Calculated properties

[DFT (r2SCAN)] Rb3Sc(OH)6 (R-3c): Rb 4p electron count per atom (filled states) = 6.0, normalized first moment of the occupied Rb 4p projected density of states about the VBM = -8.65 eV, Sc 3d electron count per atom (filled states) = 1.2, normalized first moment of the occupied Sc 3d projected density of states about the VBM = -1.97 eV, O 2p electron count per atom (filled states) = 5.1, normalized first moment of the occupied O 2p projected density of states about the VBM = -1.61 eV
[DFT (r2SCAN)] Mg6RhIn2 (P-62m): Rh 4d electron count per atom (filled states) = 9.0, centroid of the occupied Rh 4d PDOS (E_F = 0) = -2.13 eV, In 5s electron count per atom (filled states) = 1.6, centroid of the occupied In 5s PDOS (E_F = 0) = -5.53 eV, In 5p electron count per atom (filled states) = 3.3, centroid of the occupied In 5p PDOS (E_F = 0) = -2.58 eV
[r2SCAN+rVV10] K2LiTiAs2 (Ibam): K 3p electron count per atom (filled states) = 6.0, normalized first moment of the occupied K 3p projected density of states about the VBM = -15.04 eV, Ti 3d electron count per atom (filled states) = 2.8, normalized first moment of the occupied Ti 3d projected density of states about the VBM = -1.54 eV, As 4s electron count per atom (filled states) = 1.7, normalized first moment of the occupied As 4s projected density of states about the VBM = -10.19 eV
[DFT (r2SCAN)] Ba3GaN3 (P63/m): Ba 5p electron count per atom (filled states) = 5.9, normalized first moment of the occupied Ba 5p projected density of states about the VBM = -12.29 eV, Ga 4s electron count per atom (filled states) = 1.0, normalized first moment of the occupied Ga 4s projected density of states about the VBM = -7.39 eV, Ga 4p electron count per atom (filled states) = 1.3, normalized first moment of the occupied Ga 4p projected density of states about the VBM = -2.32 eV
[r2SCAN+rVV10] LiInThTe3 (Cmcm): In 5s electron count per atom (filled states) = 1.9, normalized first moment of the occupied In 5s projected density of states about the VBM = -3.24 eV, In 5p electron count per atom (filled states) = 1.0, Th 6d electron count per atom (filled states) = 2.4, Th 5f electron count per atom (filled states) = 0.6, normalized first moment of the occupied Th 5f projected density of states about the VBM = -1.33 eV
[r2SCAN+rVV10] C6H12CuN4OS2 (Cc): Cu 3d electron count per atom (filled states) = 9.3, normalized first moment of the occupied Cu 3d projected density of states about the VBM = -2.17 eV, C 2p electron count per atom (filled states) = 2.6, normalized first moment of the occupied C 2p projected density of states about the VBM = -5.17 eV, O 2p electron count per atom (filled states) = 4.7, normalized first moment of the occupied O 2p projected density of states about the VBM = -4.37 eV
[r2SCAN+rVV10] C21H14F2OS (P21): S 3p electron count per atom (filled states) = 3.9, normalized first moment of the occupied S 3p projected density of states about the VBM = -2.70 eV, F 2p electron count per atom (filled states) = 5.2, normalized first moment of the occupied F 2p projected density of states about the VBM = -6.51 eV
[r2SCAN+U+rVV10] K3Cr2Br9 (P63/m): K 3p electron count per atom (filled states) = 6.0, normalized first moment of the occupied K 3p projected density of states about the VBM = -12.24 eV, Cr 3d electron count per atom (filled states) = 4.6, normalized first moment of the occupied Cr 3d projected density of states about the VBM = -2.09 eV, Br 4p electron count per atom (filled states) = 5.5, normalized first moment of the occupied Br 4p projected density of states about the VBM = -1.61 eV
[DFT (r2SCAN)] Sr2BiPtO6 (C2/m): Bi 6s electron count per atom (filled states) = 1.1, normalized first moment of the occupied Bi 6s projected density of states about the VBM = -9.22 eV, Bi 6p electron count per atom (filled states) = 1.1, normalized first moment of the occupied Bi 6p projected density of states about the VBM = -4.43 eV, Pt 5d electron count per atom (filled states) = 7.9, normalized first moment of the occupied Pt 5d projected density of states about the VBM = -2.97 eV
[DFT (r2SCAN)] Y2Co5Ge4 (Fmmm): Ge 4p electron count per atom (filled states) = 3.1, centroid of the occupied Ge 4p PDOS (E_F = 0) = -3.86 eV
[DFT (r2SCAN)] RhAuIn2 (P4/mmm): In 5p electron count per atom (filled states) = 2.1, centroid of the occupied In 5p PDOS (E_F = 0) = -4.35 eV
[DFT (r2SCAN)] Sc2In (P-62m): Sc 3d electron count per atom (filled states) = 1.8, centroid of the occupied Sc 3d PDOS (E_F = 0) = -1.16 eV, In 5s electron count per atom (filled states) = 1.3, centroid of the occupied In 5s PDOS (E_F = 0) = -5.86 eV, In 5p electron count per atom (filled states) = 2.8, centroid of the occupied In 5p PDOS (E_F = 0) = -1.96 eV
[DFT (r2SCAN)] LaMnGe3 (I4mm): La 5d electron count per atom (filled states) = 2.1, centroid of the occupied La 5d PDOS (E_F = 0) = -2.98 eV, La 4f electron count per atom (filled states) = 0.2, centroid of the occupied La 4f PDOS (E_F = 0) = -1.57 eV, Mn 3d electron count per atom (filled states) = 5.8, centroid of the occupied Mn 3d PDOS (E_F = 0) = -2.52 eV
[r2SCAN+rVV10] C15H6BrNO3 (P-1): C 2p electron count per atom (filled states) = 2.6, normalized first moment of the occupied C 2p projected density of states about the VBM = -5.03 eV, H 1s electron count per atom (filled states) = 0.6, normalized first moment of the occupied H 1s projected density of states about the VBM = -5.92 eV, O 2p electron count per atom (filled states) = 4.6, normalized first moment of the occupied O 2p projected density of states about the VBM = -4.04 eV
[DFT (r2SCAN)] LaCu2Ga3 (P6/mmm): La 5d electron count per atom (filled states) = 2.3, centroid of the occupied La 5d PDOS (E_F = 0) = -2.63 eV, La 4f electron count per atom (filled states) = 0.2, centroid of the occupied La 4f PDOS (E_F = 0) = -1.87 eV, Cu 3d electron count per atom (filled states) = 9.7, centroid of the occupied Cu 3d PDOS (E_F = 0) = -3.64 eV
[DFT (r2SCAN)] Mg2Al (P-62m): Al 3p electron count per atom (filled states) = 3.3, centroid of the occupied Al 3p PDOS (E_F = 0) = -2.66 eV
[r2SCAN+rVV10] Rb2PtSb2 (Cmcm): Sb 5p electron count per atom (filled states) = 3.8, normalized first moment of the occupied Sb 5p projected density of states about the VBM = -2.09 eV
[DFT (r2SCAN)] NiPd4Au2 (Cmmm): Ni 3d electron count per atom (filled states) = 8.7, centroid of the occupied Ni 3d PDOS (E_F = 0) = -2.18 eV, Pd 4d electron count per atom (filled states) = 9.3, centroid of the occupied Pd 4d PDOS (E_F = 0) = -2.54 eV, Au 5d electron count per atom (filled states) = 9.7, centroid of the occupied Au 5d PDOS (E_F = 0) = -4.00 eV
[DFT (r2SCAN)] BaIr2BP (I4mm): Ba 5p electron count per atom (filled states) = 6.0, centroid of the occupied Ba 5p PDOS (E_F = 0) = -13.90 eV, Ir 5d electron count per atom (filled states) = 7.9, centroid of the occupied Ir 5d PDOS (E_F = 0) = -3.90 eV, B 2p electron count per atom (filled states) = 2.6, centroid of the occupied B 2p PDOS (E_F = 0) = -4.22 eV
[DFT (r2SCAN)] NbPt3Zn2 (P4/mmm): Nb 4d electron count per atom (filled states) = 4.2, centroid of the occupied Nb 4d PDOS (E_F = 0) = -2.78 eV, Pt 5d electron count per atom (filled states) = 9.1, centroid of the occupied Pt 5d PDOS (E_F = 0) = -3.83 eV, Zn 3d electron count per atom (filled states) = 10, centroid of the occupied Zn 3d PDOS (E_F = 0) = -7.58 eV
[r2SCAN+rVV10] LiTlBiCl5 (C2/c): Tl 6s electron count per atom (filled states) = 2.0, normalized first moment of the occupied Tl 6s projected density of states about the VBM = -2.64 eV, Tl 6p electron count per atom (filled states) = 0.7, Bi 6s electron count per atom (filled states) = 2.0, normalized first moment of the occupied Bi 6s projected density of states about the VBM = -8.88 eV, Bi 6p electron count per atom (filled states) = 1.8
[DFT (r2SCAN)] Ca2Ir2Sn (Immm): Ir 5d electron count per atom (filled states) = 8.4, centroid of the occupied Ir 5d PDOS (E_F = 0) = -2.55 eV, Sn 5s electron count per atom (filled states) = 1.5, centroid of the occupied Sn 5s PDOS (E_F = 0) = -8.13 eV, Sn 5p electron count per atom (filled states) = 3.1, centroid of the occupied Sn 5p PDOS (E_F = 0) = -3.37 eV
[r2SCAN+rVV10] Rb3Sc3PaS8 (R-3m): S 3p electron count per atom (filled states) = 4.8, normalized first moment of the occupied S 3p projected density of states about the VBM = -3.72 eV
[r2SCAN+U] Ce(OH)2Cl (P21/m): H 1s electron count per atom (filled states) = 0.3, normalized first moment of the occupied H 1s projected density of states about the VBM = -7.54 eV, Cl 3p electron count per atom (filled states) = 5.5, normalized first moment of the occupied Cl 3p projected density of states about the VBM = -3.76 eV